{"formula": "Ni5Pt3", "sg": "R3m", "case": "(11-20) slab, 5.3 Å slab", "xc": "MACE-MPA-0 (machine-learned potential)", "γ_surf [J m-2]": 2.06}
{"formula": "CuNiLaSi2", "sg": "I-4m2", "case": "(100) slab, 4.1 Å slab", "xc": "r2SCAN+SOC", "γ_surf [J m-2]": 1.49}
{"formula": "IrNb8", "sg": "I4/mmm", "case": "(100) slab, 9.7 Å slab", "xc": "r2SCAN", "γ_surf [J m-2]": 2.89}
{"formula": "SnNaF2Cl", "sg": "P21/m", "case": "(010) slab, 9.9 Å slab", "xc": "PBEsol", "γ_surf [J m-2]": 0.22}
{"formula": "ScY2N3", "sg": "Immm", "case": "(010) slab, 7.1 Å slab", "xc": "r2SCAN", "γ_surf [J m-2]": 1.17}
{"formula": "V2CSn MAX phase", "sg": "P63/mmc", "case": "(11-20) surface, 4.6 Å film", "xc": "HSE06", "remark": "doubtful: it includes the strain energy of another functional's geometry", "γ_surf [J m-2]": 2.10}
{"formula": "InIrHf", "sg": "P-62m", "case": "(10-10) slab, 15.5 Å slab", "xc": "HSEsol", "remark": "doubtful: it includes the strain energy of another functional's geometry", "γ_surf [J m-2]": 2.19}
{"formula": "PtMg2", "sg": "I4/mcm", "case": "(101) slab, 6.3 Å slab", "xc": "r2SCAN+SOC", "γ_surf [J m-2]": 1.22}
{"formula": "ordered Mg0.5Cd0.5Te", "sg": "R3m", "case": "(11-20) slab, 6.9 Å slab", "xc": "r2SCAN+rVV10+SOC", "remark": "doubtful: it includes the strain energy of another functional's geometry", "γ_surf [J m-2]": 0.43}
{"formula": "VCsCl6", "sg": "C2/m", "case": "(010) slab, 10.3 Å slab", "xc": "PBEsol", "γ_surf [J m-2]": 0.04}
{"formula": "TiVMo2N4", "sg": "P-6m2", "case": "(11-20) surface, 4.2 Å film", "xc": "HSE06", "remark": "doubtful: it includes the strain energy of another functional's geometry", "γ_surf [J m-2]": 2.84}
{"formula": "InBaSb", "sg": "Pnma", "case": "(100) slab, 8.2 Å slab", "xc": "r2SCAN", "γ_surf [J m-2]": 0.68}
{"formula": "CuIrCa4", "sg": "C2/c", "case": "(001) slab, 10.6 Å slab", "xc": "HISS", "remark": "doubtful: it includes the strain energy of another functional's geometry", "γ_surf [J m-2]": 0.72}
{"formula": "Hf3NbAl2C2", "sg": "P3m1", "case": "(11-20) surface, 6.4 Å film", "xc": "PBEsol", "γ_surf [J m-2]": 2.52}
{"formula": "Au2IrMg3", "sg": "P4/mmm", "case": "(110) slab, 8.8 Å slab", "xc": "HSE03", "remark": "doubtful: it includes the strain energy of another functional's geometry", "γ_surf [J m-2]": 1.25}
{"formula": "PdLa2As", "sg": "Cmcm", "case": "(001) slab, 8.7 Å slab", "xc": "r2SCAN", "γ_surf [J m-2]": 1.12}
{"formula": "FeSc4Te", "sg": "C2/c", "case": "(001) slab, 7.6 Å slab", "xc": "r2SCAN", "γ_surf [J m-2]": 1.24}
{"formula": "Ga2InNi2", "sg": "P-3m1", "case": "(10-10) slab, 11.0 Å slab", "xc": "r2SCAN+rVV10", "γ_surf [J m-2]": 1.82}
{"formula": "InCuHf2", "sg": "I4/mmm", "case": "(100) slab, 11.0 Å slab", "xc": "HSE06", "remark": "doubtful: it includes the strain energy of another functional's geometry", "γ_surf [J m-2]": 1.72}
{"formula": "AlIn4PAs4", "sg": "I-4m2", "case": "(100) slab, 4.2 Å slab", "xc": "LDA", "remark": "doubtful: it includes the strain energy of another functional's geometry", "γ_surf [J m-2]": 0.59}
{"formula": "V2BaF6", "sg": "P-31m", "case": "(11-20) slab, 11.0 Å slab", "xc": "PBEsol", "remark": "not the ground state", "γ_surf [J m-2]": 0.62}
{"formula": "CuRh4", "sg": "I4/m", "case": "(110) slab, 8.4 Å slab", "xc": "HSE06", "remark": "doubtful: it includes the strain energy of another functional's geometry", "γ_surf [J m-2]": 2.61}
{"formula": "TiSc4O4Se4", "sg": "C2/m", "case": "(100) slab, 19.7 Å slab", "xc": "SevenNet-0 (machine-learned potential)", "γ_surf [J m-2]": 0.61}
{"formula": "SrPdRuGe2", "sg": "I-4m2", "case": "(100) surface, 4.2 Å film", "xc": "HSE06", "remark": "doubtful: it includes the strain energy of another functional's geometry", "γ_surf [J m-2]": 1.31}
{"formula": "Ag2CaBa2S4", "sg": "C2/m", "case": "(010) slab, 8.1 Å slab", "xc": "HSE06", "γ_surf [J m-2]": 0.77}
{"formula": "stannite copper cadmium germanium sulfide", "case": "(100) slab, 8.2 Å slab", "xc": "PET-OMat-S+D3(BJ) (machine-learned potential)", "γ_surf [J m-2]": 1.05}
{"formula": "Y2CoAl", "sg": "P4/mmm", "case": "(110) surface, 9.6 Å film", "xc": "r2SCAN", "γ_surf [J m-2]": 1.33}
{"formula": "distorted perovskite strontium hafnium sulfide", "case": "(100) slab, 7.0 Å slab", "xc": "HISS+SOC", "remark": "doubtful: it includes the strain energy of another functional's geometry", "γ_surf [J m-2]": 0.63}
{"formula": "SnZrCa2S6", "sg": "P21/c", "case": "(010) slab, 14.0 Å slab", "xc": "PET-OMAD-S (machine-learned potential)", "γ_surf [J m-2]": 0.58}
{"formula": "Ti3Ni2Si4", "sg": "C2/m", "case": "(001) surface, 6.8 Å film", "xc": "PBEsol", "γ_surf [J m-2]": 2.14}
{"formula": "Ga2AuPtLa", "sg": "P4/nmm", "case": "(110) slab, 6.6 Å slab", "xc": "WC", "remark": "doubtful: it includes the strain energy of another functional's geometry", "γ_surf [J m-2]": 1.36}
{"formula": "Pd5Ag", "sg": "Cmmm", "case": "(010) surface, 5.9 Å film", "xc": "PET-OMat-S (machine-learned potential)", "γ_surf [J m-2]": 1.50}